crystal	symmetry	system	method	remark	result
WC	P-6m2	WC-type structure, in uniaxial strain normal to (11-20), lateral lattice held	r2SCAN	-	true tensile stress at 18% strain 71.7 GPa; true tensile stress at 21% strain 75.3 GPa; true tensile stress at 24% strain 77.5 GPa; true tensile stress at 27% strain 78.3 GPa; true tensile stress at 30% strain 78.0 GPa; true tensile stress at 33% strain 76.8 GPa
TaAl3	I4/mmm	D022 structure, in tension along [100], other stresses relaxed	r2SCAN	past the first instability in r2SCAN	true tensile stress at 13.8% strain 23.3 GPa; true tensile stress at 14.6% strain 23.6 GPa; true tensile stress at 15% strain 23.5 GPa; true tensile stress at 15.6% strain 23.1 GPa; true tensile stress at 16.2% strain 20.7 GPa; true tensile stress at 17.5% strain -1.98 GPa
AlAs	F-43m	under a constant hydrostatic pressure of 4 GPa, in tension along [111], other stresses relaxed, stress and strain counted from the hydrostatic state	RPBE	-	true tensile stress at 15% strain 15.7 GPa; true tensile stress at 17.5% strain 16.6 GPa; true tensile stress at 20% strain 16.8 GPa; true tensile stress at 22.5% strain 16.2 GPa
Cu	Fm-3m	ordered alloy formed by replacing 1 out of every 16 Cu atoms with Y, neutral Cu15Y cell of symmetry Im-3m, in tension along [110], other stresses relaxed	PBEsol	-	true tensile stress at 1% strain 1.06 GPa; true tensile stress at 2.5% strain 2.19 GPa; true tensile stress at 3.8% strain 2.75 GPa; true tensile stress at 4.4% strain 2.95 GPa; true tensile stress at 5% strain 3.09 GPa; true tensile stress at 6.1% strain 3.14 GPa
RhAl	Pm-3m	in tension along [110], other stresses relaxed	RPBE	-	true tensile stress at 1% strain 2.50 GPa; true tensile stress at 2.5% strain 6.07 GPa; true tensile stress at 5% strain 11.4 GPa; true tensile stress at 7.5% strain 16.0 GPa
VSi2	P6222	C40 structure, in tension along [2-1-10], other stresses relaxed	PBEsol	-	true tensile stress at 1% strain 3.62 GPa; true tensile stress at 2.5% strain 8.53 GPa; true tensile stress at 5% strain 15.5 GPa; true tensile stress at 7.5% strain 21.0 GPa; true tensile stress at 10% strain 25.2 GPa; true tensile stress at 12.5% strain 28.3 GPa
Re	P6_3/mmc	in tension along [2-1-10], other stresses relaxed	RPBE	in r2SCAN the structure is unstable, or nearly so, even before it's strained	true tensile stress at 1% strain 4.24 GPa; true tensile stress at 2.5% strain 9.75 GPa; true tensile stress at 5% strain 15.0 GPa; true tensile stress at 7.5% strain 17.9 GPa; true tensile stress at 8.8% strain 19.1 GPa; true tensile stress at 9.4% strain 19.4 GPa
CaO	Fm-3m	in tension along [100], other stresses relaxed	PBEsol	past the first instability in r2SCAN	true tensile stress at 10% strain 11.1 GPa; true tensile stress at 12.5% strain 11.9 GPa; true tensile stress at 15% strain 12.4 GPa; true tensile stress at 17.5% strain 12.5 GPa; true tensile stress at 20% strain 12.4 GPa; true tensile stress at 22.5% strain 12.2 GPa
Mo2C	Pbcn	ζ-Fe2N-type structure, axes a < c < b, in tension along [100], other stresses relaxed	PBEsol	-	true tensile stress at 1% strain 3.23 GPa; true tensile stress at 2.5% strain 7.54 GPa; true tensile stress at 5% strain 13.7 GPa; true tensile stress at 7.5% strain 18.6 GPa; true tensile stress at 10% strain 22.4 GPa; true tensile stress at 12.5% strain 25.5 GPa
SiC	F-43m	under a constant hydrostatic pressure of 8 GPa, in tension along [100], other stresses relaxed, stress and strain counted from the hydrostatic state	r2SCAN	-	true tensile stress at 30% strain 107.0 GPa; true tensile stress at 32.5% strain 110.2 GPa; true tensile stress at 35% strain 111.2 GPa; true tensile stress at 37.5% strain 109.6 GPa; true tensile stress at 40% strain 106.0 GPa
TaSi2	P6_222	C40 structure, in tension along [2-1-10], other stresses relaxed	r2SCAN	-	true tensile stress at 15% strain 29.0 GPa; true tensile stress at 17.5% strain 29.7 GPa; true tensile stress at 20% strain 29.6 GPa; true tensile stress at 22.5% strain 28.6 GPa
Pd2Si	P-62m	Fe2P-type structure, in tension along [10-10], other stresses relaxed	RPBE	the structure may change to another form before the highest stress; past the first instability in r2SCAN	true tensile stress at 45% strain 11.7 GPa; true tensile stress at 47.5% strain 11.8 GPa; true tensile stress at 50% strain 11.7 GPa; true tensile stress at 52.5% strain 11.6 GPa
TiN	Fm-3m	ordered alloy formed by replacing 1 out of every 8 Ti atoms with Sc, neutral Ti7ScN8 cell of symmetry Fm-3m, in tension along [100], other stresses relaxed	PBEsol	-	true tensile stress at 1% strain 5.49 GPa; true tensile stress at 2.5% strain 12.5 GPa; true tensile stress at 5% strain 21.5 GPa; true tensile stress at 7.5% strain 28.0 GPa; true tensile stress at 10% strain 32.3 GPa; true tensile stress at 12.5% strain 34.3 GPa
Sb2Te3	R-3m	tetradymite structure, in tension along [10-10], other stresses relaxed	r²SCAN+rVV10	past the first instability in r2SCAN+rVV10	true tensile stress at 20% strain 5.98 GPa; true tensile stress at 22.5% strain 6.34 GPa; true tensile stress at 23.5% strain 6.39 GPa; true tensile stress at 25% strain 6.31 GPa; true tensile stress at 27.5% strain 6.00 GPa
GaN	F-43m	in tension along [100], other stresses relaxed	PBEsol	-	true tensile stress at 15% strain 32.6 GPa; true tensile stress at 17.5% strain 38.6 GPa; true tensile stress at 20% strain 44.4 GPa; true tensile stress at 22.5% strain 49.8 GPa; true tensile stress at 25% strain 54.7 GPa; true tensile stress at 27.5% strain 59.0 GPa
Pd	Fm-3m	in tension along [100], other stresses relaxed	PBEsol	past the first instability in r2SCAN	true tensile stress at 7.5% strain 7.42 GPa; true tensile stress at 10% strain 10.6 GPa; true tensile stress at 12.5% strain 14.0 GPa; true tensile stress at 15% strain 17.1 GPa; true tensile stress at 17.5% strain 20.0 GPa; true tensile stress at 20% strain 22.4 GPa